Calculated properties

Mo2Al3 (space group C2/m) | HSE06 | E_f: -0.21 eV per atom
ScVO4 (space group P2/c), -2.4% uniaxial strain along [010] | r²SCAN (remark: doubtful: two programs disagree under PBEsol) | static dielectric constant κ: 29.3
rhombohedral tungsten(IV) sulfide, +1.5% shear strain between [1-100] and [11-20] | r2SCAN+D3(BJ) | strain energy per atom: 1.255 meV/atom | σ_shear: 1.486 GPa
KLi2Bi (space group Pmmn, No. 59) | PBEsol | bulk elastic modulus: 16 GPa
LiICl (space group P1) | PBEsol | volume: 30.8 A^3/atom
Sc3VRu4 (space group P4/mmm, No. 123) | HSE06 | lowest q = 0 optical phonon frequency ν_opt (minus sign if imaginary): 74.82 1/cm
LiScAlBiO6 (space group R3) | PBEsol | transverse wave speed cT in a polycrystalline solid: 3.510 km/s | Debye temperature ΘD from the average sound velocity: 523.9 K
TaNbIr4Al6 (space group I4/mmm, No. 139) | optPBE-vdW | DOS within ~0.4 eV of EF: 0.286 states/eV per atom
CdNi2AuN (space group P4/mmm) | r²SCAN | DOS within ~0.2 eV of EF: 0.695 states/eV per atom | Drude plasma energy ħω_p averaged over directions: 3.587 eV | basal-plane Drude plasma energy ħω_p: 3.437 eV | unscreened plasma frequency along c: 3.871 eV | (ρλ)_avg over directions: 12.40 10⁻¹⁶ Ω m² | basal-plane ρλ: 13.10 10⁻¹⁶ Ω m²
anatase-type SnO2 (space group I41/amd) | r²SCAN | ω_max(Γ) of the simulation cell: 748.4 1/cm
Sb2Ga2Al3As7 (space group R3m, No. 160) | r²SCAN | crystal density: 4.543 g/cm3 | mean nearest-neighbour distance: 2.494 Å | a-axis length: 4.021 Å | lattice constant c: 77.41 Å | average of the 4 shortest interatomic distances from the Sb site: 2.863 Å
SrCaN4 (space group C2), +2% uniaxial strain along [010] | WC | volume: 13.8 A^3/atom
rhombohedral potassium metaniobate (space group R3m, No. 160), +1.5% uniaxial strain along [1-100] | r²SCAN | lowest q = 0 optical phonon frequency ν_opt (minus sign if imaginary): 171.9 1/cm | orientation-averaged phonon thermal conductivity at 300 K: 8.491 W/(m K) | κL perpendicular to c at 300 K: 8.746 W/(m K) | lattice contribution to the c-axis thermal conductivity at 300 K: 7.980 W/(m K) | Tr(κL)/3 at 300 K with zero isotopic mass variance: 8.539 W/(m K); vs measured: unstrained KNbO3 (orthorhombic, Amm2): thermal conductivity 4 W/(m K)
Hf2Mo3Pt (space group R-3m, No. 166) | HSEsol (remark: without LO-TO splitting) | highest optical phonon frequency at Γ: 301 1/cm
HfPtSi (space group F-43m, No. 216), +2% uniaxial strain along [001], other dimensions held | LDA | strain energy per atom: 5.455 meV/atom | stress along the uniaxial loading direction (positive for tension): 4.820 GPa
VP (space group P63/mmc), started as wurtzite | PBEsol | calculated band gap: 0.00 eV
Tl2MgSiS4 (space group I-42m, No. 121) | vdW-DF-C09 | orientationally averaged effective hole mass (harmonic average): 0.590 m_0 | G_VRH: 15.18 GPa | Young's modulus E in the Hill approximation: 40.09 GPa | elastic constant C11: 59.24 GPa | elastic constant C12: 20.10 GPa
YGaAlN3 (space group P63mc, No. 186) | r²SCAN | orientationally averaged effective hole mass (harmonic average): 1.261 m_0
Cd2Zn4SeS5 (space group P1, No. 1) | HSE06 | crystal density: 4.527 g/cm3 | mean nearest-neighbour distance: 2.388 Å | a-axis length: 6.866 Å | unit-cell edge length b: 6.865 Å | lattice constant c: 6.891 Å | Se–neighbour distance averaged over the 4 closest atoms: 2.501 Å
HfTiTaSn (space group P4mm, No. 99) | PBEsol | E_f: -0.27 eV per atom
Lu2BiSbO6 (space group R3) | MS-B86bl (remark: doubtful: this method may have relaxed the cell to another structure than the given one) | calculated band gap: 3.45 eV
Li4AuI2Cl (space group P2/m, No. 10) | r²SCAN | orientationally averaged effective hole mass (harmonic average): 0.435 m_0
D03 Fe3Ga (space group Fm-3m, No. 225) | PBEsol+DMFT | max. long-lived d moment (PM state): 2.267 μB | max. d-shell μ_inst: 2.570 μB
Cu2GeSTe2 (space group Imm2, No. 44), -1.5% uniaxial strain along [001] | HSE06 | calculated band gap: 0.00 eV